{"compound": "MgCd3S3Te", "space_group": "R3m, no. 160", "method": "HSE06 hybrid DFT", "energy of formation [eV per atom]": -0.9}
{"compound": "RhPd", "space_group": "P4/mmm", "system": "on the lattice of RhNi", "method": "HSE06 hybrid DFT", "density of states within about 0.2 eV of the Fermi level [states/eV per atom]": 0.819, "mean Fermi velocity [10⁵ m/s]": 6.019}
{"compound": "Al2SSe2", "space_group": "I41md", "method": "r2SCAN+D4", "remark": "doubtful: it includes the strain energy of another functional's geometry", "energy of formation [eV per atom]": -1.0}
{"compound": "Mg2PbSiSb4", "space_group": "I-4", "system": "+0.8% biaxial strain in the (001) plane", "method": "HSE06 hybrid DFT", "volume [Å³ per atom]": 33}
{"compound": "Al4Fe6MnHf", "space_group": "C2/m, no. 12", "method": "DFT (PBEsol)", "volume [Å³ per atom]": 12}
{"compound": "InAuHf", "space_group": "F-43m, no. 216", "method": "RPA@r2SCAN", "energy of formation [eV per atom]": -0.4}
{"compound": "MgCa3O4", "space_group": "Cmmm, no. 65", "system": "+0.8% axial strain in the [001] direction", "method": "HSE06 hybrid DFT", "calculated smallest direct gap [eV]": 5.611}
{"compound": "InYSe3", "space_group": "Pnma, no. 62", "method": "GAM", "remark": "doubtful", "mean electronic relative permittivity": 10.28, "long-wavelength refractive index (mean over directions)": 3.205}